Simulation summary

Pt₂Si₃C₃Sn₂ in P3m1, #156, B replacing C (next to 1 Si), 1 in every 12 substituted by r²SCAN => DOS near EF (about ±0.4 eV) 0.219 states/eV per atom